Calculated properties

When an O atom (bonded to 3 Ir of the surface) of reacted O3 (split into O2 (on Ir) and O (on Ir)) on bare Ir(111) surface (coverage 0.98 per nm²) is calculated with r²SCAN+rVV10 (remark: other products may be lower), the shortest bond length O-Ir (to the surface) is 2.03 Å, the longest bond length O-Ir (to the surface) is 2.04 Å and the height above the adsorbate-free surface's top heavy atom is 1.3 Å.